First-principles data

[vdW-DF3-opt2] ZnBiI [Cmcm], -1.6% uniaxial strain along [001]: calculated energy gap = 0.00 eV
[HSE06] BeZnS₂ [I-42d]: calculated energy gap = 4.16 eV
[PBEsol] BaScZn₄ [Pmmm]: formation energy per atom = -0.18 eV/atom
[HSE03] CdHg₃S₄ [P-43m]: calculated energy gap = 0.63 eV
[SevenNet-l3i5+D3(BJ) (machine-learned potential)] In2Ga4PAs5 [P3m1] (remark: without LO-TO splitting): highest Γ-point phonon frequency = 334 cm⁻¹
[LDA] MgGa2Se4 [Fd-3m]: volume per atom = 22.7 Å^3/atom
[TASK] BaZnPH [P3m1]: directionally averaged hole effective mass (harmonic mean) = 4.657 m0
[evGW0@r2SCAN] CsBiS₂ [R3m], on the lattice of TlBiS2: calculated minimum direct energy gap = 2.263 eV [measured: unstrained CsBiS2 (β, CsSbS2 type, P21/c): band gap 1.43 eV]
[r2SCAN+D3(BJ)] Zr4RhIn [P4/mmm]: formation energy per atom = -0.46 eV/atom
[PBEsol] wolframite-type InVO4 [P2/c]: energy relative to the Cmcm phase = 46.25 meV per atom
[PBEsol] Nb6SnBi [Pm-3]: K0 = 174 GPa
[PET-OMAD-S (machine-learned potential)] ScGaN2 [Cm], +1% uniaxial strain along [010] (remark: without LO-TO splitting): highest Γ-point phonon frequency = 688 cm⁻¹